Calculations on monoclinic Sb4O2S2TeSe [Cm] (+2% [010] uniaxial strain, lateral dimensions fixed) with r2SCAN+D3(BJ) yield a softest optical mode frequency at q = 0 (negative if unstable) of -25.30 cm^-1.
Calculations on rhombohedral MgZn3Se3Te [R3m] with r2SCAN+SOC (remark: doubtful: it includes the strain energy of another functional's geometry) yield a formation energy of -0.90 eV atom⁻¹.
With HSE, we obtain for monoclinic Ga2Al2PAs3 [Cm] a computed energy gap of 1.77 eV.
With r²SCAN, we obtain for tetragonal Li2BaTiO4 [I-42m] a volume of 13.3 Å³/atom.
With PET-OMAD-S (machine-learned potential), we obtain for WC-type ZrS a softest optical mode frequency at q = 0 (negative if unstable) of 320.9 cm^-1.
With GGA-PBEsol, we obtain for orthorhombic RbNa2H3 [Immm] ([001] axis strained uniaxially by -0.75%) (remark: without LO-TO splitting) a highest Γ-point phonon frequency of 913 cm^-1.
Calculations on monoclinic TlSbF4 [C2] (with the lattice vectors of TlAsF4) with r²SCAN yield a computed direct gap Eg,dir of 4.204 eV.
Calculations on trigonal CsScCdBr6 [P312] with r²SCAN (remark: doubtful) yield a CBM effective mass of 1.51 mₑ.
Calculations on trigonal HfPt3S8 [P-3m1] with r²SCAN yield a computed direct gap Eg,dir of 1.231 eV.
Calculations on NaCrTiS4 [Cm] (at 2.5 GPa) with MACE-MPA-0 (machine-learned potential) yield a volume of 19.5 Å³/atom.
With GGA-PBEsol, we obtain for LiMgPdSn-type CrFeCoGe an elastic constant C12 of 228.1 GPa, an elastic constant C44 of 138.9 GPa, a maximum local spin moment of 1.659 μ_B and a νH of 0.374.
With GGA-PBEsol, we obtain for orthorhombic Ca3SnF2 [Cmcm] (under biaxial strain of +1.6% in the (001) plane) a volume of 22.8 Å³/atom.
Calculations on rhombohedral In7P3Bi2Sb2 [R3m] with rev-vdW-DF2 (remark: doubtful: it includes the strain energy of another functional's geometry) yield a formation energy of -0.02 eV atom⁻¹.
With HSE, we obtain for In2GaAlSb2P2 [P1] (remark: doubtful: it includes the strain energy of another functional's geometry) a formation energy of -0.33 eV atom⁻¹.
Calculations on orthorhombic Pt2GeSi [Pmn2_1] with MS0 yield a DOS within ~0.4 eV of EF of 0.243 states/eV per atom.
Calculations on orthorhombic NbSi4C2Ge3 [Imm2] with MACE-MPA-0 (machine-learned potential) yield a softest optical mode frequency at q = 0 (negative if unstable) of 67.53 cm^-1.
With PET-OMat-S (machine-learned potential), we obtain for monoclinic Si6GeCSn4 [C2] a S-wave velocity of the polycrystalline material of 2.990 km s⁻¹ and a θD^el of 347.1 K.
With PET-OMat-S (machine-learned potential), we obtain for orthorhombic Sr2IrNi2 [Immm] a volume of 21.1 Å³/atom.
Calculations on rhombohedral YPd2Al [R-3m] with PET-MAD-S 1.6 (machine-learned potential) yield an incompressibility of 97 GPa.
Calculations on monoclinic AlScN2 [C2/m] with r²SCAN yield a calculated density of 4.173 g/cc, a mean NN distance of 2.106 Å, a lattice parameter along the a axis of 15.76 Å, a b-axis lattice constant of 3.033 Å, a lattice constant c of 5.287 Å and a conventional unit cell angle β of 109.2 degrees.
With PET-OMat-S (machine-learned potential), we obtain for tetragonal VNb2 [I4/mmm] an elastic constant C11 of 214.5 GPa, an elastic constant C12 of 144.7 GPa, an elastic constant C13 of 146.4 GPa, an elastic constant C33 of 214.1 GPa and an elastic constant C44 of -22.85 GPa.
With HSE, we obtain for L12 NbZn3 [Pm-3m] a DOS within ~0.2 eV of EF of 0.305 states/eV per atom and a mean magnitude of the group velocity on the Fermi surface of 6.315 10⁵ m/s.
Calculations on monoclinic CaCdAl8O14 [C2] ([010] axis strained uniaxially by -0.75%) with GGA-PBEsol yield a softest optical mode frequency at q = 0 (negative if unstable) of 70.63 cm^-1, a ⟨ε∞⟩ of 2.982 and a polarization-averaged long-wavelength refractive index of 1.727.
With AM05, we obtain for tetragonal TiZr3Cu2 [P4mm] a DOS within ~0.4 eV of EF of 0.812 states/eV per atom.